Simulation summary

r2SCAN+rVV10 predicts that cubic ZnSc3O in Pm-3m, No. 221 has an elongation of the Wulff shape of 1, a flatness of the minimum-surface-energy crystal shape of 1, a proportion of the equilibrium particle surface occupied by the dominant facet type of 45 %, a weighted surface energy γ̄ (Wulff shape) of 1.69 J/m², a ΔE_f (5 nm particle) of -1.329 eV/atom and a sphericity of the Wulff shape of 0.96.
r2SCAN+rVV10 gives TbAlSi2O7 in P21/c an elongation of the Wulff shape of 1.282, a flatness of the minimum-surface-energy crystal shape of 1.2, a proportion of the equilibrium particle surface occupied by the dominant facet type of 25 %, a weighted surface energy γ̄ (Wulff shape) of 1.53 J/m², a ΔE_f (5 nm particle) of -3.263 eV/atom and a sphericity of the Wulff shape of 0.92.
r²SCAN predicts that monoclinic ordered Zr0.5Ti2.5N2 in C2/m, No. 12 has an elongation of the Wulff shape of 1.01, a flatness of the minimum-surface-energy crystal shape of 1.02, a proportion of the equilibrium particle surface occupied by the dominant facet type of 65 %, a weighted surface energy γ̄ (Wulff shape) of 1.704 J/m², a ΔE_f (5 nm particle) of -1.400 eV/atom and a sphericity of the Wulff shape of 0.81.
r²SCAN gives NdCr2Ge2N in P4/mmm an elongation of the Wulff shape of 1, a flatness of the minimum-surface-energy crystal shape of 1.276, a weighted surface energy γ̄ (Wulff shape) of 1.28 J/m², a ΔE_f (5 nm particle) of -0.494 eV/atom and a sphericity of the Wulff shape of 0.96.
r²SCAN predicts that Pt5Ge2 in C2/c has an elongation of the Wulff shape of 1.17, a flatness of the minimum-surface-energy crystal shape of 1.15, a proportion of the equilibrium particle surface occupied by the dominant facet type of 26.4 %, a weighted surface energy γ̄ (Wulff shape) of 1.42 J/m², a ΔE_f (5 nm particle) of -0.176 eV/atom and a sphericity of the Wulff shape of 0.93.
r²SCAN gives monoclinic ordered TiGe0.75Si0.25 in P21/m, No. 11 an elongation of the Wulff shape of 1.15, a flatness of the minimum-surface-energy crystal shape of 1.04, a proportion of the equilibrium particle surface occupied by the dominant facet type of 44 %, a weighted surface energy γ̄ (Wulff shape) of 1.40 J/m², a ΔE_f (5 nm particle) of -0.482 eV/atom and a sphericity of the Wulff shape of 0.90.
r²SCAN predicts that rhombohedral TiSc3Mg2S8 in R-3m, No. 166 (remark: with most of the surface rearranged) has an elongation of the Wulff shape of 1.02, a flatness of the minimum-surface-energy crystal shape of 1, a weighted surface energy γ̄ (Wulff shape) of 0.73 J/m² and a ΔE_f (5 nm particle) of -1.808 eV/atom.
r2SCAN+rVV10 gives tetragonal Hg2CuBS4 in I-4, No. 82 an elongation of the Wulff shape of 1, a flatness of the minimum-surface-energy crystal shape of 1.16, a proportion of the equilibrium particle surface occupied by the dominant facet type of 70 %, a weighted surface energy γ̄ (Wulff shape) of 0.48 J/m², a ΔE_f (5 nm particle) of -0.250 eV/atom and a sphericity of the Wulff shape of 0.91.
r2SCAN+rVV10 predicts that tetragonal Bi2SnZn in I-42d, No. 122 (remark: with most of the surface rearranged) has an elongation of the Wulff shape of 1.04, a flatness of the minimum-surface-energy crystal shape of 1, a proportion of the equilibrium particle surface occupied by the dominant facet type of 51 %, a weighted surface energy γ̄ (Wulff shape) of 0.525 J/m², a ΔE_f (5 nm particle) of 0.214 eV/atom and a sphericity of the Wulff shape of 0.97.
r²SCAN predicts that tetragonal Cr2Nd2BaO7 in I4/mmm, No. 139 has an elongation of the Wulff shape of 1, a flatness of the minimum-surface-energy crystal shape of 1.2, a proportion of the equilibrium particle surface occupied by the dominant facet type of 47 %, a weighted surface energy γ̄ (Wulff shape) of 1.31 J/m², a ΔE_f (5 nm particle) of -2.967 eV/atom and a sphericity of the Wulff shape of 0.90.
r2SCAN+rVV10 predicts that orthorhombic Ga2Ca5As6 in Pbam, No. 55 has an elongation of the Wulff shape of 1.09, a flatness of the minimum-surface-energy crystal shape of 1.101, a proportion of the equilibrium particle surface occupied by the dominant facet type of 36 %, a weighted surface energy γ̄ (Wulff shape) of 0.94 J/m², a ΔE_f (5 nm particle) of -0.962 eV/atom and a sphericity of the Wulff shape of 0.93.
r2SCAN+U+rVV10 gives trigonal SnMn2Cl6 in P-31m, No. 162 an elongation of the Wulff shape of 1, a flatness of the minimum-surface-energy crystal shape of 1.148, a weighted surface energy γ̄ (Wulff shape) of 0.29 J/m², a ΔE_f (5 nm particle) of -1.393 eV/atom and a sphericity of the Wulff shape of 0.95.
r2SCAN+rVV10 predicts that orthorhombic NiNbTe5 in Cmcm, No. 63 has an elongation of the Wulff shape of 1.12, a flatness of the minimum-surface-energy crystal shape of 3.02, a proportion of the equilibrium particle surface occupied by the dominant facet type of 54 %, a weighted surface energy γ̄ (Wulff shape) of 0.40 J/m², a ΔE_f (5 nm particle) of -0.272 eV/atom and a sphericity of the Wulff shape of 0.75.
r²SCAN gives monoclinic Al4Tb2Ba6O15 in P2/c, No. 13 an elongation of the Wulff shape of 1.08, a flatness of the minimum-surface-energy crystal shape of 1.087, a proportion of the equilibrium particle surface occupied by the dominant facet type of 20 %, a weighted surface energy γ̄ (Wulff shape) of 1.13 J/m², a ΔE_f (5 nm particle) of -3.180 eV/atom and a sphericity of the Wulff shape of 0.93.
r2SCAN+rVV10 gives rhombohedral ordered NdTe0.5Se0.5 in R3m, No. 160 an elongation of the Wulff shape of 1.02, a flatness of the minimum-surface-energy crystal shape of 1, a proportion of the equilibrium particle surface occupied by the dominant facet type of 60 %, a weighted surface energy γ̄ (Wulff shape) of 0.89 J/m², a ΔE_f (5 nm particle) of -1.717 eV/atom and a sphericity of the Wulff shape of 0.90.
r²SCAN predicts that monoclinic MoCu2O5 in C2/m, No. 12 has an elongation of the Wulff shape of 1, a flatness of the minimum-surface-energy crystal shape of 2.28, a proportion of the equilibrium particle surface occupied by the dominant facet type of 41 %, a weighted surface energy γ̄ (Wulff shape) of 0.44 J/m², a ΔE_f (5 nm particle) of -1.345 eV/atom and a sphericity of the Wulff shape of 0.81.